DFT results

monoclinic HfO2 (P21/c), Sc on Hf's site, charge 0, spin 1/2, about C1 symmetry, nucleus: O with 2 Hf at 2.14 to 2.23 Å and 1 Sc at 2.19 Å, with the most spin by r²SCAN on HSE06 geometries (remark: a lower, rearranged state exists) => eQV_zz/h at the ¹⁷O nucleus -11.7 MHz, spin-up minus spin-down electron count in the atom's Voronoi cell 0.681 electrons
α-quartz SiO2 (P3221), Se on O's site, charge -1, spin 1/2, about C1 symmetry, nucleus: O with 2 Si at 1.60 to 1.61 Å, 3.47 Å from the atom with the most spin by r²SCAN on HSE06 geometries (remark: this charge is never the stable one) => eQV_zz/h at the ¹⁷O nucleus -5.14 MHz, spin-up minus spin-down electron count in the atom's Voronoi cell 0.022 electrons
alpha-Al2O3, As at the Al position (As(Al)), charge -3, spin 1/2, about C1 symmetry, nucleus: O with 4 Al at 1.83 to 2.00 Å, 2.89 Å from the atom with the most spin by r²SCAN on HSE06 geometries (remark: this charge is never the stable one) => eQV_zz/h at the ¹⁷O nucleus 2.10 MHz, spin-up minus spin-down electron count in the atom's Voronoi cell 0.066 electrons
m-ZrO2, La at the Zr position (La(Zr)), charge +2, spin 3/2, about C1 symmetry, nucleus: O with 3 Zr at 2.14 to 2.20 Å, 1 La at 2.38 Å and 1 O at 2.39 Å, 2.39 Å from the atom with the most spin by DD-PBE0 on HSE06 geometries (remark: a lower, rearranged state exists; the sign means little, as η is near 1) => eQV_zz/h at the ¹⁷O nucleus -0.43 MHz
wurtzite ZnO (P63mc, hexagonal), vanadium at the Zn position, charge +2, spin 1/2, about Cs symmetry, nucleus: O with 1 V at 1.82 Å and 3 Zn at 2.10 Å, 1.82 Å from the atom with the most spin by r²SCAN on HSE06 geometries => eQV_zz/h at the ¹⁷O nucleus 1.28 MHz, spin-up minus spin-down electron count in the atom's Voronoi cell 0.016 electrons
ZnGaInO4 (P2/m, monoclinic), Os at the Ga position (Os(Ga)), Ga and Zn ordered in rows, charge +3, spin 1, about Cs symmetry, nucleus: O with 1 Ga at 1.93 Å, 1 Os at 2.06 Å and 2 Zn at 2.10 Å, 2.06 Å from the atom with the most spin by DD-PBE0 on HSE06 geometries (remark: the sign means little, as η is near 1) => eQV_zz/h at the ¹⁷O nucleus 2.58 MHz